First-principles data

Within GGA-PBEsol, bct In is found to have a basal-plane resistivity scaling figure of merit (ρ0λ) of 7.250 10⁻¹⁶ Ω m² and a ρλ figure of merit for c-axis transport of 7.079 10⁻¹⁶ Ω m².
monoclinic Ga3Cd3Sb3SeS2 (No. 8) was studied in MACE-MPA-0 (machine-learned potential), where its ΔEf equals -0.39 eV atom⁻¹.
Within PET-OMat-S+D3(BJ) (machine-learned potential), orthorhombic Sr2OI2 (No. 72) (under biaxial strain of -1% in the (100) plane) is found to have an E_strain of 0.915 meV per atom and a mean in-plane stress σ∥ (positive = tensile) of -0.462 GPa.
Within r²SCAN, ZnIn2O4 (Imma) (on the lattice of ZnGa2O4) is found to have a mean nearest-neighbour (NN) spacing of 1.956 Å and a mean radius of the first coordination shell around the indium site of 2.001 Å.
Within GGA-PBEsol, monoclinic aluminum selenide (Al2Se3) (No. 9) (under biaxial strain of -2% in the (001) plane) is found to have an E_strain of 4.568 meV per atom and a mean in-plane stress σ∥ (positive = tensile) of -1.604 GPa.
Ca3Pd6Sn2Pb (C2/m) was studied in HISS, where its volume equals 21.5 A^3/atom.
Within GGA-PBEsol, tetragonal CaPtAu2 intermetallic (No. 123) is found to have a directionally averaged resistivity–mean free path product of 25.24 10⁻¹⁶ Ω m², a basal-plane resistivity scaling figure of merit (ρ0λ) of 22.68 10⁻¹⁶ Ω m², a ρλ figure of merit for c-axis transport of 32.59 10⁻¹⁶ Ω m², a Poisson's ratio from the Hill-averaged bulk and shear moduli of 0.341, a longitudinal wave velocity of the polycrystalline aggregate of 3.593 km/s and a transverse sound velocity vt of the polycrystalline aggregate of 1.766 km/s.
orthorhombic Al6P5As (No. 25) was studied in LAK (remark: doubtful: it includes the strain energy of another functional's geometry), where its ΔEf equals -0.73 eV atom⁻¹.
Within GGA-PBEsol, orthorhombic NaKRbCsS2 (No. 25) is found to have a low-frequency dielectric constant of 11.6.
tetragonal GeTe2 (No. 139) was studied in r2SCAN+rVV10 (remark: doubtful), where its average DOS within approximately ±0.2 eV of the Fermi level equals 0.388 states/eV per atom.
Within r²SCAN, cubic KPF6 (No. 225) is found to have a calculated Eg^dir of 8.174 eV.
alpha-FeSi2 (-2.4% biaxial strain parallel to (001), zero out-of-plane strain) was studied in SG4, where its wavenumber of the lowest-lying optical phonon at the Brillouin zone centre (negative if imaginary) equals 240.5 cm^-1.
RbMg4SbBi2 (P4/mmm) (on the lattice of CsMg4SbBi2) was studied in r²SCAN, where its mean nearest-neighbour (NN) spacing equals 3.064 Å and its mean Rb-site bond distance (CN = 20) equals 4.454 Å.
rhombohedral HgMn3S2Se2 (No. 160) was studied in SevenNet-0 (machine-learned potential) (remark: not the ground state; without LO-TO splitting), where its top zone-centre optical mode equals 275 cm^-1.
orthorhombic TaNbAu3 intermetallic (No. 63) was studied in GGA-PBEsol, where its volume equals 17.0 A^3/atom.
tetragonal Nb2MoCo intermetallic (No. 123) was studied in PBEsol+SOC, where its average DOS within approximately ±0.2 eV of the Fermi level equals 0.919 states/eV per atom, its largest on-site spin moment equals 0.888 μB and its maximum absolute m_orb over all atomic sites equals 0.063 μB.
Within WC, orthorhombic NbIn3 intermetallic (No. 69) is found to have an average DOS within approximately ±0.4 eV of the Fermi level of 0.318 states/eV per atom.
Within GGA-PBEsol, Tl4H2SeSBr2 (Pm) is found to have a volume of 25.8 A^3/atom.
Within CAM-B3LYP, monoclinic TlNa2KBrCl3 (No. 6) (under biaxial strain of -1.5% in the (001) plane) is found to have a calculated Eg^dir of 7.401 eV, an E_strain of 1.277 meV per atom and a mean in-plane stress σ∥ (positive = tensile) of -0.484 GPa.
Within r2SCAN+rVV10, tetragonal In2Zn2PtPdTi2 (No. 115) is found to have an average DOS within approximately ±0.2 eV of the Fermi level of 0.451 states/eV per atom.
Within DD-RSH-CAM, orthorhombic PF3 (No. 40) is found to have a calculated Eg^dir of 11.20 eV.
Within HSE, NaPtPS4 (I4/mcm) is found to have a θD from elastic constants of 208.1 K.
triclinic C2INO (No. 2) (at the lattice parameters of C2BrNO) was studied in HSE06+BSE, where its electron–hole binding energy of the lowest direct excitonic state equals 2.179 eV and its E_opt (first bright exciton) equals 2.073 eV.
Within r2SCAN+SOC, trigonal Hg4Cd2STe5 (No. 156) (under uniaxial strain of +1.5% in the [1-100] direction) is found to have a volume of 33.7 A^3/atom.